Simulation summary

Crystal  System  Functional  Remark  Shortest distance from Ba to its first shell of neighbours [Å]  Longest distance from Ba to its first shell of neighbours [Å]
rhombohedral double perovskite Ba2BiSbO6  +2% equibiaxial strain in (0001), other strain components zero  r2SCAN  doubtful: two programs disagree under PBEsol  2.824  2.824